First-principles data

Task: estimate the PBEsol result for Bi3SbS3 [P21/m] (-1% biaxial strain in the (100) plane).
Answer: volume 29.4 Å³/atom

Task: estimate the BEEF-vdW result for chalcopyrite MgSnSb<sub>2</sub>.
Answer: calculated smallest direct gap 0.168 eV